Simulation summary

According to r2SCAN+rVV10, triclinic CsSnH2(HF2)F2 (space group P-1) (non-spin-polarized) has a formation energy of -1.8 eV/atom.